Calculated properties

When the ALD surface step BH<sub>3</sub>* + F* → BH<sub>2</sub>* + HF* on Mo(110) with 7.1 nm⁻² of preadsorbed F (1.12 nm² surface supercell) is calculated with rev-vdW-DF2 (remark: this method missed its lab check on clean surfaces' barriers; the layer rearranges into a higher form than its reference, and a lower one may exist; an adsorbed state may be short-lived), the reverse activation barrier from the separately adsorbed products is 0.44 eV.